Simulation summary

At the DD-PBE0 on HSE06 geometries level, a P_Si-Sc_Si pair in 4H-CSi (4H polytype, charge +1, spin 1/2, on the quasi-cubic site of Si and the quasi-cubic site of Si, about C1 symmetry, nucleus: C with 3 Si at 1.86 to 1.88 Å and 1 Sc at 2.15 Å, with the most spin) shows an isotropic ¹³C hyperfine coupling constant of 46.3 MHz, an axial component b of the carbon-13 hyperfine tensor (A∥ = a + 2b) of 45.6 MHz and an integrated spin magnetization in the atom's Voronoi volume of 0.472 electrons.